Calculated properties

rhombohedral perovskite lanthanum aluminium oxide, argon interstitial defect | DFT (r2SCAN) | QTAIM charge of the Ar atom with the defect in the +2 charge state: -0.10 e | QTAIM charge of the Ar atom with the defect in the 0 charge state: -0.06 e